First-principles data

r2SCAN ΔSCF on r2SCAN+rVV10 geometries predicts that a Hf atom (bonded to 4 Cl, and to 2 O of the surface) of intact adsorbed HfCl4 on clean m-HfO2(001) (at a coverage of 0.95/nm²) (remark: its lab check passed, but had no case like this; the surface is metastable, as it has a lower form; partly dissociated, with a bond stretched by over 18%; a bond of the surface opens; less sure for a transition metal in a compound) has a binding energy offset of the hafnium 4f7/2 photoemission peak from the substrate's own peak of 0.29 eV, a Hf 4f7/2 initial-state shift vs. the substrate line of 0.22 eV and a Hf 4f7/2 final-state shift vs. the substrate line of 0.07 eV.

PBEsol ΔSCF on r2SCAN+rVV10 geometries gives a Hf atom (in C2H7Cl2HfN2; bonded to 2 N and 2 Cl, and to 2 O of the surface) of the adsorbed product of the step O-HfCl3* + Me2NNH2 → O-HfCl2(NHNMe2)* + HCl (earlier: HfCl4 binds at O-H and loses Cl as HCl) on α-cristobalite SiO2(101) with 4.9 single silanols per nm² (coverage 0.61 per nm²) (remark: not checked against measurements; the product may have lower forms; less sure for a transition metal in a compound) a shift in Hf 4f7/2 core ionisation energy relative to hafnium attached to 4 Cl in HfCl4 gas of -1.93 eV.

RPBE ΔSCF on r2SCAN+rVV10 geometries gives a Hf atom (bonded to 4 O, and to Ru of the surface) of intact adsorbed Hf(OEt)4 on clean Ru(0001) surface (at a coverage of 0.63/nm²) (remark: not checked against measurements; less sure for a transition metal in a compound) a core-level Hf 4f7/2 binding-energy shift (relative to Hf bonded to 4 O in gaseous Hf(OEt)4, after adding the adsorbate-free surface's work function) of -1.07 eV.